Simulation summary

## cyclo[CH₂CH₂CH₂CHCH]* → cyclo[CH₂CH₂CHCHCH]* + H* on Ru(101̄5)
optB88-vdW//rev-vdW-DF2 results
remark: the same calculation in rev-vdW-DF2 missed its lab check
activation barrier relative to the adsorbed reactant: 0.21 eV
ETS − E(gas-phase reactant): -1.70 eV

## the reaction BH* → B* + H* on Mo(111)
RPBE//rev-vdW-DF2 results
activation barrier relative to the adsorbed reactant: 0.50 eV